Simulation summary

Task: estimate the r²SCAN+rVV10//rev-vdW-DF2 result for the reaction Mo(CH2CHCH2)* + H* → Mo* + CH3CHCH2* on Mo(111) (remark: the same calculation in rev-vdW-DF2 missed its lab check; the saddle is only one stage's, and another may be higher; DFT didn't follow the whole path; the saddle is mainly another motion than the bond's breaking).
Answer: activation barrier from the separately adsorbed reactants 1.44 eV

Task: estimate the HSE06-D3(BJ)//r²SCAN+rVV10 result for the reaction Si2H5* + H* → SiH2* + SiH4(g) (elimination from an adsorbed fragment; the group's SiH3 leaves with the other site's H, and its Si atom bonds to that site) at two bonded surface atoms (Ge-Si2H5 and Ge-H) on silicon (110) passivated with hydrogen except at the sites involved (simulation cell of area 1.25 nm²) (remark: its k-points omit Γ, so the gap may be too wide).
Answer: lowest unoccupied level of the slab (after the step, with any gaseous product gone, relative to vacuum) -2.99 eV

Task: estimate the rev-vdW-DF2 result for CH2CCCHCHCH* + O* -> CH2CCCHCHC* + OH* on Rh (211).
Answer: C-H distance in the transition state (breaking bond) 1.37 Å, H-O distance in the transition state (forming bond) 1.22 Å, magnitude of the transition state's imaginary frequency (rigid slab) 1413 cm-1, net Bader charge on the adsorbate in the transition state -1.22 e and zero-point correction to the forward barrier -0.10 eV

Q: What does RPBE//rev-vdW-DF2 give for WCl6* + AlH2* → WCl5* + AlH2Cl* on W(110) (remark: this method puts whole depositions too far uphill)?
A: The reaction energy (each species adsorbed separately) is -3.55 eV.

Q: What does transition-state theory on HSE06-D3(BJ)//r²SCAN+rVV10 with a ωB97M-V cluster correction give for the reaction O-SiH2(NEt2)* + NH2 → O-SiH2(NEtCHMe)* + NH3 (hydrogen abstraction by a radical; following O-H* + SiH2(NEt2)2 → O-SiH2(NEt2)* + HNEt2; the grafted Si is bonded to one O of the surface) on α-cristobalite SiO2(101) with a single-silanol surface concentration of 4.9 × 10¹⁴ cm⁻² (simulation cell of area 1.63 nm²) (remark: not checked against measurements; depends by tenths of an eV on whether the radical is hydrogen-bonded; depends on whether the radical takes a hydrogen bond)?
A: The log10 of the rate of crossing the barrier in s⁻¹ (from the gas at 1 Torr, per free site, 100 °C) is 0.8, the log10 of the rate of crossing the barrier in s⁻¹ (from the gas at 1 Torr, per free site, 200 °C) is 1.4, the log10 of the rate of crossing the barrier in s⁻¹ (from the gas at 1 Torr, per free site, 300 °C) is 1.9 and the log10 of the rate of crossing the barrier in s⁻¹ (from the gas at 1 Torr, per free site, 400 °C) is 2.2.

Task: estimate the CCSD(T)//ωB97X-D3(BJ) result for the gas-phase ion-pair formation e⁻ + In(allyl)Me → In(allyl)⁺ + CH3⁻ + e⁻ (remark: not checked against measurements).
Answer: thermochemical threshold energy at 0 K 7.68 eV

Q: What does DFT (r2SCAN) give for tetragonal (P42/nmc) Hf0.5Zr0.5O2 with Ga on 3.12% of the cation sites, Sc on 3.12% of the cation sites and compensating vacancies on 1.56% of the O sites (stress-free, one quasi-random Hf15Zr15GaScO63 cell) (remark: the same calculation in r2SCAN+rVV10 missed its lab check)?
A: The energy relative to the polar Pca21 phase is 24.4 meV per formula unit.

Q: What does binary-encounter-Bethe (BEB) theory on Hartree-Fock orbitals with an ωB97M-V threshold give for gaseous WFCl5 (name: pentachlorofluorotungsten) (remark: not checked against measurements; Hartree-Fock's electronic state may differ from DFT's)?
A: The total electron-impact ionization cross section at 12 eV is 0.0655 Å², the total electron-impact ionization cross section at 15 eV is 1.34 Å², the total electron-impact ionization cross section at 20 eV is 5.47 Å², the total electron-impact ionization cross section at 30 eV is 11.8 Å², the total electron-impact ionization cross section at 50 eV is 17.2 Å² and the total electron-impact ionization cross section at 70 eV is 18.5 Å².

Task: estimate the DFT (r2SCAN) result for interstitial O in amorphous In-Ga-Zn oxide (In:Ga:Zn = 2:1:2) (at a site where it rests at charge 0 as a peroxide ion, with O bonded to Zn at 2.10 Å, In at 2.20 Å, In at 2.21 Å, and O bonded to In at 2.28 Å, In at 2.41 Å, In at 2.51 Å) (remark: a learned potential made the glass; not checked against measurements, and a related check on crystals missed; a single hole may be bound too weakly; one site in one model).
Answer: effective correlation energy U -0.22 eV

Q: What does DFT (r2SCAN) give for an O atom (bonded to 2 In and 2 Zn; 3.75 Å from the defect) at interstitial H (charge +1; as a hydroxyl; nearest metals In at 2.6 Å, In at 2.7 Å, In at 2.8 Å, Ga at 2.8 Å and Zn at 2.9 Å) in amorphous InGaZnO4 quenched at 270 K/ps (remark: not checked against measurements; a learned potential made the glass; includes a lasting rearrangement of the glass; without the cell's charged background, about 0.2 eV higher per unit of positive charge; with the core hole its sign may differ)?
A: The initial-state O 1s binding-energy shift (relative to its element's mean in the defect-free film) is -0.43 eV and the initial-state O 1s binding-energy shift (relative to the same atom without the defect) is 0.07 eV.

Task: estimate the r²SCAN + Boltzmann transport with a constant relaxation time result for cubic HgY (Pm-3m) (crystal structure from r2SCAN) (remark: this method missed its lab check on Hall coefficients for a constant mean free path; the mean Hall coefficient's sign depends on the scattering that is assumed).
Answer: ordinary weak-field Hall coefficient at 295 K (negative if electron-like) -0.728 ×10⁻¹⁰ m³/C

Q: What does ωB97M(2) with measured sublimation enthalpies and rev-vdW-DF2's formation energy of the solid give for the reaction Co(iPr-dad)2(g) + 1/2 Si2H6(g) → CoSi(s) + 2 CH3CH(CH3)NCCHNC(CH3)CH3(g) + 7/2 H2(g) (iPr-dad: 1,4-diisopropyl-1,4-diazabutadiene) (remark: the same calculation in ωB97M-V missed its lab check)?
A: The reaction enthalpy at 298 K is 2.39 eV.

Task: estimate the r²SCAN + SOC result for rock-salt NbC (Fm-3m) (remark: not checked against measurements).
Answer: ballistic conductance per area (across the (001) plane) 0.921 ×10¹⁵ S/m², ballistic conductance per area (across the (110) plane) 1.06 ×10¹⁵ S/m², ballistic conductance per area (across the (111) plane) 1.11 ×10¹⁵ S/m² and ballistic conductance per area (mean over all planes) 1.05 ×10¹⁵ S/m²

Task: estimate the rev-vdW-DF2 result for the reaction H2* + O* → OH* + H* on Si-terminated Mo3Si(110) (remark: not checked against measurements).
Answer: reaction energy (each species adsorbed separately) 0.16 eV

Task: estimate the DFT (r2SCAN) result for the Σ25 (710)[001] symmetric tilt grain boundary in bcc Ta (remark: this method missed its lab check).
Answer: grain boundary energy 1.182 J/m² and excess volume per area 0.15 Å

Task: estimate the r²SCAN on HSE06 geometries result for a Si vacancy defect in zircon-type hafnium silicate (charge +1, spin 3/2, about Cs symmetry, nucleus: Hf with 8 O at 2.11 to 2.22 Å, 4.63 Å from the atom with the most spin) (remark: this charge is never the stable one; a lower, rearranged state exists; the state is in doubt; the ground state is unsure).
Answer: net spin on the atom (in its Voronoi cell) -0.012 electrons

Q: What does DFT (r2SCAN) give for an H atom (neighbours Zn at 1.66 Å (which has 4 O), In at 1.84 Å (4 O); nearest O at 2.61 and 2.73 Å) at an O vacancy holding two H (charge 0; as two H on metals; the missing O was bonded to 1 In, 1 Ga and 2 Zn; nearest metals In at 1.9 Å, Ga at 2.0 Å, Zn at 2.1 Å, Zn at 2.2 Å and Zn at 3.6 Å) in amorphous oxide with a metal composition of In:Ga:Zn = 2:1:1 (remark: such values missed their lab check, which had only other elements; a learned potential made the glass)?
A: The quadrupole coupling C_Q of ²H is 0.089 MHz and the field-gradient asymmetry η is 0.01.

Q: What does PBEsol on rescaled r²SCAN geometries (VASP) give for Bi on Si's site at the extrinsic stacking fault on (111) in cubic silicon (Si) (Fd-3m) (charge state +1, relative to its bulk site) (remark: not checked against measurements)?
A: The site energy (1.2 Å from the fault's middle, in cubic stacking) is 0.009 eV and the site energy (2.0 Å from the fault's middle, in hexagonal stacking) is -0.068 eV.

Q: What does ωB97M-V//ωB97X-D3(BJ) give for the gas-phase silylation MoO2F2 + Si2H6 → MoO2(SiH3)F + SiH3F (remark: not checked against measurements)?
A: The activation enthalpy at 298 K (from separated reactants, singlet path) is 124.6 kJ/mol.

Q: What does RPBE//r²SCAN+rVV10 give for the etch step *HfF5 + *O + HF(g) + H2O(g) → *HfF5-F + *O-H + H2O(g) (HF splitting its H-F bond over HfF5 and O, with H2O as the proton's relay) on am-HfO2 with 6.7 F per nm² of surface (at a site where one Hf atom starts bonded to F at 1.89, F at 2.06, F at 2.09, F at 2.15, F at 2.16, O at 1.96 Å, 1.19 nm² cell) (remark: not checked against measurements; one patch of a glass that a learned potential made; one site of one small amorphous model; the surface is metastable, as it has a lower form)?
A: The co-adsorption energy of both molecules before reaction (negative if bound) is -0.98 eV, the reaction energy (from the separated reactants to the separated products) is -0.18 eV, the reaction energy (from the separated reactants to the separated products, at the best site found) is -0.21 eV and the reaction energy (from the separated reactants to the adsorbed products, before desorption) is -0.80 eV.

Q: What does DFT (r2SCAN) give for an O atom (bonded to 4 Zn at 1.93 to 2.02 Å) (the lower in coupling of 2 such) in amorphous oxide of Ga and Zn in the atomic ratio 1:5 (quenched, defect-free, sample ID 2) (remark: such values missed their lab check; a learned potential made the glass; the sign means little, as η is near 1)?
A: The quadrupole coupling C_Q of ¹⁷O is -1.88 MHz and the field-gradient asymmetry η is 0.94.

Q: What does rev-vdW-DF2 give for cyclo[CH2CH2CH2CH2CH]* to cyclo[CH2CH2CH2CHCH]* + H* over Ni-terminated δ-Ni2Si(100) (axes b < a < c) (remark: not checked against measurements)?
A: The reaction energy (each species adsorbed separately) is -0.32 eV.

Task: estimate the ωB97M-V/SMD//B3LYP-D4 result for the Ge–H bond-breaking reaction of SiGe with HF in aqueous media (cluster model: GeH2(SiH3)–H) (3 additional explicit water molecules, 1 M etchant, direct pathway without adduct formation) (remark: this method missed its lab check).
Answer: Gibbs energy of the reactant complex relative to the separated reactants (25 °C) 29.4 kJ/mol, Gibbs energy of the transition state relative to the separated reactants (Ge-F forms, Ge-H breaks and 4 H transfers, 25 °C) 146.3 kJ/mol and Gibbs energy of the product complex relative to the separated reactants (25 °C) 14.3 kJ/mol

Q: What does ωB97X-D3(BJ) give for gaseous InOI⁺ (doublet, rearranged, cation of: iodooxoindium)?
A: The zero-point energy is 0.060 eV.